First-principles data

- Mo(110) with a (2×1) overlayer of 0.5 ML O in threefold hollow sites, HfCl4 adsorbed on a full inhibitor layer of (dimethylamino)trimethylsilane (bound by SiMe3(NMe2) → SiC3H9* + C2H6N*; 1.1 per nm²), slab cell with a surface area of 1.82 nm²: r2SCAN+rVV10 shortest distance from the molecule's Cl to the surface's Mo 2.59 Å, shortest distance from the molecule's Hf to the surface's O 2.05 Å, h(Hf) of the precursor above the uppermost heavy atom of the unperturbed layer -0.5 Å, net molecular charge in the adsorbed state (Bader partitioning) -0.05 e